DFT results

a-Nb16.2Bi8.3La5.2Zn4.8O65.5
functional: r2SCAN+rVV10
remark: a learned potential made the glass; this method failed its lab check; its conductivities tend to be low
thermal conductivity at 300 K from Allen-Feldman theory: 0.688 W/mK
thermal diffusivity a (T = 300 K): 0.306 mm²/s

a-Al22.6Si19.3O29.7N28.5
functional: r2SCAN+rVV10
remark: a learned potential made the glass; this method failed its lab check; its conductivities tend to be low
thermal conductivity at 300 K from Allen-Feldman theory: 1.30 W/mK
thermal diffusivity a (T = 300 K): 0.597 mm²/s

a-SiC0.067N0.056 (ρ = 2.272 g/cm³)
functional: r2SCAN+rVV10
remark: a learned potential made the glass; this method failed its lab check; its conductivities tend to be low
thermal conductivity at 300 K from Allen-Feldman theory: 0.731 W/mK
thermal diffusivity a (T = 300 K): 0.437 mm²/s

amorphous Ta60Zr32Si8 oxide
functional: r2SCAN+rVV10
remark: a learned potential made the glass; this method failed its lab check; its conductivities tend to be low
thermal conductivity at 300 K from Allen-Feldman theory: 0.723 W/mK
thermal diffusivity a (T = 300 K): 0.323 mm²/s